Computed values

formula, symmetry, system, theory, remark, result
Cs2MnI6, Fm-3m, -, DFT-r2SCAN, -, enthalpy of formation -1.2 eV/atom
ordered In0.5Ga0.5Te, -, "nickel incorporated on the indium sublattice in a sheet, 1 in 9", DFT-PBEsol, "doubtful: the moment doesn't fit the electron count, so bands are partly filled on this k-mesh", net spin magnetisation per cell 1.476 μB; largest local magnetic moment (spin contribution) 0.600 μB
NiPt(11-20) surface, #156, 5.3 Å film, DFT-r2SCAN, -, workfunction 4.9 eV
BaAu2GeSn, P4/nmm, "neutral Ba vacancy, 30-atom cell, from the pure elements", PET-OMAD-S (machine-learned potential), -, formation energy E_f 3.5 eV
ordered Cd0.75Zn0.25S0.125Se0.875, #156, -, DFT-HSE06, -, calculated width of the largest electronic gap close to EF 1.603 eV; calculated electronic gap between occupied and empty levels 1.603 eV
ordered InP0.2As0.2Sb0.6, #44, -, DFT-PBEsol, -, isotropic shear modulus μ (Hill approximation) 22.75 GPa; E_VRH 59.05 GPa; Voigt-Reuss-Hill Poisson ratio ν_VRH 0.298; Vickers hardness HV from an empirical formula 3.436 GPa; polycrystalline longitudinal sound velocity 3.776 km/s; aggregate shear-wave velocity VS 2.027 km/s
Mn2Fe3Al3, Immm, "(010) surface, 7.9 Å film", DFT-r2SCAN, -, net spin moment 1.3 Bohr magnetons per atom
Co4PdNi, #187, -, DFT-PBEsol, -, bulk modulus K 230 GPa
MoRh8, #139, -, DFT-PBEsol, -, enthalpy of formation -0.1 eV/atom
Ca2LaCu4Si4, #12, "manganese incorporated on the copper sublattice (3-fold site), 1 in 12", WC, doubtful: it includes the strain energy of another functional's geometry, substitution energy E_sub 1.0 eV
Bi4As2S3, #164, "selenium incorporated on the arsenic sublattice, 1 in 8", PET-MAD-S 1.6+D3(BJ) (machine-learned potential), -, substitution energy E_sub -0.8 eV
La5AgS8, #82, "neutral silver antisite on the lanthanum site (site 2 of 2), 28-atom cell, from the pure elements", DFT-PBEsol, -, formation energy E_f 6.3 eV